## Zr₆CoAl₂ (P6̄2m), (0001)-oriented surface, terminated by Zr₃Al₂ over Zr₃Co
r²SCAN results
work function φ: 3.52 eV

## perovskite-type CeRh₃B, (100)-oriented surface, terminated by Rh₂B over CeRh
r²SCAN results
work function φ: 5.31 eV

## BaPdIn₂Sn (I4mm), (112)-oriented surface, terminated by Pd over BaIn₂
r²SCAN results
work function φ: 3.43 eV

## Zr2Ga3 (Fdd2), (010) surface, ending in Ga over Zr
r²SCAN results
work function φ: 4.32 eV